First-principles data

GFN1-xTB (tight binding) predicts that SiGe in P3m1 has an elastic Debye temperature of 386.5 K. r2SCAN predicts that GePb3C3Sn in Pmm2 (-2.25% uniaxial strain along [100], other dimensions held) has a density of states within about 0.2 eV of the Fermi level of 0.170 states/eV per atom and a uniaxial stress, positive in tension of -3.289 GPa.